First-principles data

1. CrVO3 (R3c), +1% biaxial strain in the (0001) plane: DFT-PBEsol strain component in the direction normal to (0001) -1.038 %
2. Co2PtPd (Cmmm), +2% uniaxial strain along [001], other dimensions held: DFT-PBE total magnetic moment per atom 1.14 μB/atom
3. TiW (#65), -0.8% biaxial strain parallel to (010): DFT-PBE atomic volume 16.0 A^3/atom
4. AlB5P6 (#189): PBE+D3(BJ) formation energy per atom 0.12 eV/atom